First-principles data

crystal  space group  system  theory  remark  result
Zn2Al3  P-3m1  -  DFT-HSE06  -  computed band gap 0.00 eV
stannite Cu₂HgGeS₄  -  +2% biaxial strain in the (100) plane  PET-OMat-S (machine-learned potential)  -  energy relative to the unstrained cell 3.620 meV/atom; mean in-plane stress, positive in tension 1.392 GPa
AgIrCu₂Al₂  #42  -  DFT-PBEsol  -  lowest optical phonon at the zone centre (negative if imaginary) -56.06 cm⁻¹
MnFe₆Ni₇  #123  -  MEAM (force field)  -  lowest optical phonon at the zone centre (negative if imaginary) 38.63 cm⁻¹
Ba₃Ta₂CrO₉  #164  -  r2SCAN+rVV10  -  volume 13.2 Å³/atom
Pb₂CdV₆O₁₈  #160  -  PBE+U  -  formation energy -2.12 eV/atom
LaAsSb  #129  -  PBEsol+D3(BJ)  doubtful: it includes the strain energy of another functional's geometry  formation energy -0.94 eV/atom
C₂Cl₂FNS  #19  +3.6% biaxial strain in the (001) plane, other dimensions held  HSEsol  -  computed band gap 5.17 eV